Compound & Symmetry & Theory & Electron-phonon coupling constant λ & Electron mean free path at 300 K [nm] \\
\hline
Mg$_6$ZnSn & Amm2, no. 38 & r²SCAN & 0.491 & 8.480 \\